{"compound": "4H-SiC", "system": "interstitial Si (Si_i), 4H polytype, charge +3, spin 1/2, about C3v symmetry, nucleus: C with 4 Si at 1.81 to 1.90 Å, 3.64 Å from the atom with the most spin, mean of 3 alike", "method": "HSE06", "remark": "this charge is never the stable one", "isotropic ¹³C hyperfine coupling constant [MHz]": 4.02, "axial component b of the carbon-13 hyperfine tensor (A∥ = a + 2b) [MHz]": 0.44, "Voronoi spin population of the atom [electrons]": 0.003, "p-projected spin magnetization within the atom's PAW sphere [electrons]": 0.002}